First-principles data

We ran r2SCAN on an O atom (bonded to 3 In; 3.46 Å from the defect) at interstitial H (charge -1; as a hydroxyl; nearest metals Zn at 2.5 Å, In at 2.5 Å, In at 2.6 Å, Zn at 2.6 Å and In at 3.6 Å) in amorphous InGaZnO4 of low density (5.24 g/cm³) (remark: such values missed their lab check; a learned potential made the glass; metals trap two of the electrons, and in HSE06 such forms are almost never as stable as charge +1; includes a lasting rearrangement of the glass) and found that its oxygen-17 quadrupolar coupling C_Q is 5.71 MHz and its electric-field-gradient (EFG) asymmetry η is 0.17.